DFT results

At the DFT (r2SCAN) level, an O atom (bonded to 4 Zn; 2.43 Å from the defect) at an O vacancy (charge 0; the missing O was bonded to 1 In, 1 Ga and 2 Zn; nearest metals Zn at 1.5 Å, Ga at 2.0 Å, Zn at 2.3 Å, In at 2.9 Å and Ga at 3.3 Å) in non-crystalline InGaZnO4 (remark: not checked against measurements; a learned potential made the glass; with the core hole its sign may differ) shows an O 1s BE shift (initial state only) vs. mean O BE of the defect-free film of 0.67 eV and an initial-state O 1s core-level shift (CLS) from the same atom's binding energy in the pristine structure of 0.56 eV.